First-principles data

r2SCAN+rVV10 run on Se39As32Te29 glass (remark: a learned potential made the glass) finished: harmonic heat capacity at 100 K = 0.203 kJ/(kg K), harmonic heat capacity at 150 K = 0.234 kJ/(kg K), harmonic heat capacity at 200 K = 0.249 kJ/(kg K), harmonic heat capacity at 250 K = 0.257 kJ/(kg K), harmonic heat capacity at 300 K = 0.261 kJ/(kg K), harmonic heat capacity at 400 K = 0.266 kJ/(kg K)
r2SCAN+rVV10 run on In2O3-GeO2 glass (26.1 mol% GeO2, balance In2O3) (remark: a learned potential made the glass) finished: harmonic heat capacity at 100 K = 0.170 kJ/(kg K), harmonic heat capacity at 150 K = 0.245 kJ/(kg K), harmonic heat capacity at 200 K = 0.302 kJ/(kg K), harmonic heat capacity at 250 K = 0.344 kJ/(kg K), harmonic heat capacity at 300 K = 0.375 kJ/(kg K), harmonic heat capacity at 400 K = 0.413 kJ/(kg K)
r2SCAN+rVV10 run on In2O3-SnO2-GeO2 glass (38.9 mol% In2O3 and 9.7 mol% GeO2, balance SnO2) (remark: a learned potential made the glass) finished: harmonic heat capacity at 500 K = 0.433 kJ/(kg K), harmonic heat capacity at 600 K = 0.447 kJ/(kg K)
r2SCAN+rVV10 run on Si0.78B0.22O1.03N0.58 glass (remark: a learned potential made the glass) finished: harmonic heat capacity at 100 K = 0.227 kJ/(kg K), harmonic heat capacity at 150 K = 0.382 kJ/(kg K), harmonic heat capacity at 200 K = 0.519 kJ/(kg K), harmonic heat capacity at 250 K = 0.638 kJ/(kg K), harmonic heat capacity at 300 K = 0.741 kJ/(kg K), harmonic heat capacity at 400 K = 0.899 kJ/(kg K)
r2SCAN run on glassy Ni59Ti25Nb9Zr7 (remark: a learned potential made the glass) finished: harmonic heat capacity at 500 K = 0.396 kJ/(kg K), harmonic heat capacity at 600 K = 0.400 kJ/(kg K)
r2SCAN+rVV10 run on amorphous Ta73Ti19Zr8 oxide (remark: a learned potential made the glass) finished: harmonic heat capacity at 500 K = 0.395 kJ/(kg K), harmonic heat capacity at 600 K = 0.410 kJ/(kg K)
r2SCAN+rVV10 run on Zr0.56Hf0.44O2 glass (remark: a learned potential made the glass) finished: harmonic heat capacity at 500 K = 0.414 kJ/(kg K), harmonic heat capacity at 600 K = 0.427 kJ/(kg K)
r2SCAN+rVV10 run on In0.2Ge0.2Te0.6 glass (remark: a learned potential made the glass) finished: harmonic heat capacity at 500 K = 0.217 kJ/(kg K), harmonic heat capacity at 600 K = 0.217 kJ/(kg K)
r2SCAN+rVV10 run on In2O3-SiO2 glass (41.3 mol% SiO2, balance In2O3) (remark: a learned potential made the glass) finished: harmonic heat capacity at 100 K = 0.178 kJ/(kg K), harmonic heat capacity at 150 K = 0.259 kJ/(kg K), harmonic heat capacity at 200 K = 0.322 kJ/(kg K), harmonic heat capacity at 250 K = 0.370 kJ/(kg K), harmonic heat capacity at 300 K = 0.407 kJ/(kg K), harmonic heat capacity at 400 K = 0.455 kJ/(kg K)
r2SCAN+rVV10 run on HfO2-Al2O3-SiO2 glass (20.1 mol% SiO2 and 18.3 mol% Al2O3, balance HfO2) (remark: a learned potential made the glass) finished: harmonic heat capacity at 500 K = 0.448 kJ/(kg K), harmonic heat capacity at 600 K = 0.468 kJ/(kg K)
r2SCAN+rVV10 run on Ta2O5-TiO2 glass (33.3 mol% Ta2O5, balance TiO2) (remark: a learned potential made the glass) finished: harmonic heat capacity at 500 K = 0.472 kJ/(kg K), harmonic heat capacity at 600 K = 0.490 kJ/(kg K)
r2SCAN+rVV10 run on Si0.7Sr0.3O0.42N0.85 glass (remark: a learned potential made the glass) finished: harmonic heat capacity at 500 K = 0.712 kJ/(kg K), harmonic heat capacity at 600 K = 0.753 kJ/(kg K)
r2SCAN+rVV10 run on Hf0.85Si0.15O1.41N0.4 glass (remark: a learned potential made the glass) finished: harmonic heat capacity at 500 K = 0.333 kJ/(kg K), harmonic heat capacity at 600 K = 0.346 kJ/(kg K)
r2SCAN+rVV10 run on amorphous As20In8Se46Te26 (remark: a learned potential made the glass) finished: harmonic heat capacity at 500 K = 0.263 kJ/(kg K), harmonic heat capacity at 600 K = 0.264 kJ/(kg K)
r2SCAN+rVV10 run on Al2O3-SiO2-B2O3 glass (41.3 mol% SiO2 and 4 mol% B2O3, balance Al2O3) (remark: a learned potential made the glass) finished: harmonic heat capacity at 500 K = 1.01 kJ/(kg K), harmonic heat capacity at 600 K = 1.07 kJ/(kg K)
r2SCAN+rVV10 run on Si0.7Al0.16Zr0.14ON0.61 glass (remark: a learned potential made the glass) finished: harmonic heat capacity at 500 K = 0.847 kJ/(kg K), harmonic heat capacity at 600 K = 0.901 kJ/(kg K)
r2SCAN+rVV10 run on amorphous GeSe4 (remark: a learned potential made the glass) finished: harmonic heat capacity at 100 K = 0.220 kJ/(kg K), harmonic heat capacity at 150 K = 0.263 kJ/(kg K), harmonic heat capacity at 200 K = 0.284 kJ/(kg K), harmonic heat capacity at 250 K = 0.296 kJ/(kg K), harmonic heat capacity at 300 K = 0.303 kJ/(kg K), harmonic heat capacity at 400 K = 0.311 kJ/(kg K)
r2SCAN+rVV10 run on Se45Sb19Ge18Te18 glass (remark: a learned potential made the glass) finished: harmonic heat capacity at 500 K = 0.259 kJ/(kg K), harmonic heat capacity at 600 K = 0.261 kJ/(kg K)
r2SCAN+rVV10 run on Si0.17C0.23N0.18H0.42 glass (mass density 2.080 g cm⁻³) (remark: a learned potential made the glass) finished: harmonic heat capacity at 500 K = 1.41 kJ/(kg K), harmonic heat capacity at 600 K = 1.56 kJ/(kg K)
r2SCAN+rVV10 run on amorphous Ge25Sb20Si7Te48 (remark: a learned potential made the glass) finished: harmonic heat capacity at 500 K = 0.233 kJ/(kg K), harmonic heat capacity at 600 K = 0.234 kJ/(kg K)
r2SCAN+rVV10 run on Se50Sb31As19 glass (remark: a learned potential made the glass) finished: harmonic heat capacity at 100 K = 0.204 kJ/(kg K), harmonic heat capacity at 150 K = 0.236 kJ/(kg K), harmonic heat capacity at 200 K = 0.250 kJ/(kg K), harmonic heat capacity at 250 K = 0.258 kJ/(kg K), harmonic heat capacity at 300 K = 0.262 kJ/(kg K), harmonic heat capacity at 400 K = 0.267 kJ/(kg K)
r2SCAN+rVV10 run on Zn0.4In0.34Sn0.26O1.43 glass (remark: a learned potential made the glass) finished: harmonic heat capacity at 500 K = 0.463 kJ/(kg K), harmonic heat capacity at 600 K = 0.476 kJ/(kg K)
r2SCAN+rVV10 run on La0.62Hf0.38O0.93N0.5 glass (remark: a learned potential made the glass) finished: harmonic heat capacity at 500 K = 0.319 kJ/(kg K), harmonic heat capacity at 600 K = 0.327 kJ/(kg K)
r2SCAN+rVV10 run on C0.67H0.33 glass (mass density 2.518 g cm⁻³) (remark: a learned potential made the glass; the glass is under strong stress) finished: harmonic heat capacity at 100 K = 0.0932 kJ/(kg K), harmonic heat capacity at 150 K = 0.227 kJ/(kg K), harmonic heat capacity at 200 K = 0.393 kJ/(kg K), harmonic heat capacity at 250 K = 0.578 kJ/(kg K), harmonic heat capacity at 300 K = 0.772 kJ/(kg K), harmonic heat capacity at 400 K = 1.14 kJ/(kg K)
r2SCAN+rVV10 run on Si0.1C0.85H0.05 glass (mass density 2.803 g cm⁻³) (remark: a learned potential made the glass) finished: harmonic heat capacity at 500 K = 1.19 kJ/(kg K), harmonic heat capacity at 600 K = 1.35 kJ/(kg K)
r2SCAN+rVV10 run on Si29S24Se24Ge23 glass (remark: a learned potential made the glass) finished: harmonic heat capacity at 100 K = 0.250 kJ/(kg K), harmonic heat capacity at 150 K = 0.325 kJ/(kg K), harmonic heat capacity at 200 K = 0.373 kJ/(kg K), harmonic heat capacity at 250 K = 0.404 kJ/(kg K), harmonic heat capacity at 300 K = 0.424 kJ/(kg K), harmonic heat capacity at 400 K = 0.448 kJ/(kg K)
r2SCAN+rVV10 run on ZrO2-La2O3 glass (30.7 mol% La2O3, balance ZrO2) (remark: a learned potential made the glass) finished: harmonic heat capacity at 500 K = 0.445 kJ/(kg K), harmonic heat capacity at 600 K = 0.457 kJ/(kg K)
r2SCAN+rVV10 run on HfO2-Al2O3-SiO2 glass (27.9 mol% SiO2 and 16.3 mol% Al2O3, balance HfO2) (remark: a learned potential made the glass) finished: harmonic heat capacity at 100 K = 0.141 kJ/(kg K), harmonic heat capacity at 150 K = 0.220 kJ/(kg K), harmonic heat capacity at 200 K = 0.285 kJ/(kg K), harmonic heat capacity at 250 K = 0.337 kJ/(kg K), harmonic heat capacity at 300 K = 0.377 kJ/(kg K), harmonic heat capacity at 400 K = 0.433 kJ/(kg K)
r2SCAN+rVV10 run on Se81S10Ge9 glass (remark: a learned potential made the glass) finished: harmonic heat capacity at 100 K = 0.233 kJ/(kg K), harmonic heat capacity at 150 K = 0.276 kJ/(kg K), harmonic heat capacity at 200 K = 0.299 kJ/(kg K), harmonic heat capacity at 250 K = 0.312 kJ/(kg K), harmonic heat capacity at 300 K = 0.319 kJ/(kg K), harmonic heat capacity at 400 K = 0.327 kJ/(kg K)
r2SCAN+rVV10 run on amorphous Si80Zr20 oxide (remark: a learned potential made the glass; the cells have voids) finished: harmonic heat capacity at 100 K = 0.244 kJ/(kg K), harmonic heat capacity at 150 K = 0.372 kJ/(kg K), harmonic heat capacity at 200 K = 0.479 kJ/(kg K), harmonic heat capacity at 250 K = 0.567 kJ/(kg K), harmonic heat capacity at 300 K = 0.640 kJ/(kg K), harmonic heat capacity at 400 K = 0.749 kJ/(kg K)
r2SCAN+rVV10 run on amorphous La54Y24Al22 oxynitride with 39% N (remark: a learned potential made the glass) finished: harmonic heat capacity at 500 K = 0.424 kJ/(kg K), harmonic heat capacity at 600 K = 0.435 kJ/(kg K)
r2SCAN+rVV10 run on Sn0.66Zn0.34O1.66 glass (remark: a learned potential made the glass) finished: harmonic heat capacity at 500 K = 0.469 kJ/(kg K), harmonic heat capacity at 600 K = 0.483 kJ/(kg K)